Computed values

aluminum (Al) [Fm3̄m] was studied in DFT-LDA, where its D(E) averaged from about 0.2 eV below to about 0.2 eV above EF equals 0.379 states/eV per atom and its average Fermi velocity equals 15.00 10⁵ m/s.
Within r²SCAN, hexagonal tantalum diboride (under an applied pressure of 8 GPa) is found to have a D(E) averaged from about 0.2 eV below to about 0.2 eV above EF of 0.306 states/eV per atom, an average Fermi velocity of 9.356 10⁵ m/s, a free-carrier plasma energy averaged over all directions of 9.572 eV, a basal-plane Drude plasma energy ħω_p of 9.410 eV, a Drude ħω_p (c-axis component) of 9.887 eV and an orientation-averaged ρλ product of 5.584 10⁻¹⁶ Ω m².
Within GGA-PBEsol, theta-tantalum nitride [P6̄m2] (uniaxially strained by +1.5% along [11̄00]) is found to have a D(E) averaged from about 0.2 eV below to about 0.2 eV above EF of 0.033 states/eV per atom, a strain energy Es of 4.246 meV/atom and a uniaxial stress σ (positive in tension) of 8.581 GPa.
CaRu₂Ge₂ [I4/mmm] was studied in GGA-PBEsol, where its D(E) averaged from about 0.2 eV below to about 0.2 eV above EF equals 0.478 states/eV per atom, its shear modulus (VRH average) equals 52.07 GPa, its Young's modulus (Voigt–Reuss–Hill average) equals 136.0 GPa, its c11 equals 188.2 GPa, its c12 equals 70.19 GPa and its c13 equals 92.66 GPa.